HSE06 predicts that BaGeZn (P4/nmm, #129) has a calculated band gap of 0.00 eV.